First-principles data

the (21-30) D019 Mn3Ge surface was studied in r2SCAN meta-GGA, where its work function Φ equals 4.13 eV.

the (001) Sr2CoPd2Si surface (No. 12) was studied in r2SCAN meta-GGA, where its work function Φ equals 2.04 eV.

Within r2SCAN meta-GGA, the (100) FeAl3 surface (No. 123) is found to have a work function Φ of 3.72 eV.

Within r2SCAN meta-GGA, the (201) MgFe4P2 surface (No. 58) is found to have a work function Φ of 4.16 eV.

the (210) Mn3NiSi surface (No. 198) was studied in r2SCAN meta-GGA, where its work function Φ equals 4.23 eV.

The (301) surface of VAu4 (I4/m) was studied in r2SCAN meta-GGA, where its work function Φ equals 4.48 eV.

Within r2SCAN meta-GGA, the (032) surface of Ni13Pt2 (P-1) is found to have a work function Φ of 4.83 eV.

Within r2SCAN meta-GGA, the (221) MnAl3 surface (No. 221) is found to have a work function Φ of 4.11 eV.

Within r2SCAN meta-GGA, the (11-20) ZnWN2 surface (No. 160) is found to have a work function Φ of 4.19 eV.

The (11-20) surface of Nb2O3 (R-3c) was studied in r2SCAN meta-GGA, where its work function Φ equals 3.82 eV.

Within r2SCAN meta-GGA, the (100) NaIn3 surface (No. 62) is found to have a work function Φ of 3.25 eV.

the (11-1) RhBi2 surface (No. 14) was studied in r²SCAN+rVV10, where its work function Φ equals 4.07 eV.